Simulation summary

The (10-10) surface of Ga3N2P (P31m) (15.3 Å film) was studied in PBEsol, where its CBM depth below vacuum equals 4.56 eV.
Within SCAN, a free-standing 2D crystal of Ga3InSe4 (remark: doubtful) is found to have a CBM depth below vacuum of 4.04 eV.
The (010) facet of CdPb5S6 (#12) (film thickness 12.3 Å) was studied in EV93, where its CBM depth below vacuum equals 2.51 eV.
The (010) surface of Na3BrI2 (Immm) (9.4 Å film) was studied in HSEsol, where its CBM depth below vacuum equals 1.98 eV.